Simulation summary

Task: estimate the a mean-field microkinetic model on rev-vdW-DF2 (worse than guessing on published processes) result for plasma-free ALD of Mo metal on Mo(110) by successive pulses of MoOCl₃, O₂ and H₂ (doses: 10 Pa for 2 s then 100 Pa for 10 s then 100 Pa for 10 s, with 5 s purges) (remark: this model missed its lab check; saturation is unsure, as dense layers rebuild the surface; no growth of Mo, with solid MoO2 favoured; that may be false, as this functional puts deposition too far uphill).
Answer: net growth per cycle (GPC) of Mo at 100 °C 0.00 atoms/nm², net growth per cycle (GPC) of Mo at 200 °C 0.00 atoms/nm², net growth per cycle (GPC) of Mo at 300 °C 0.00 atoms/nm² and net growth per cycle (GPC) of Mo at 400 °C 0.00 atoms/nm²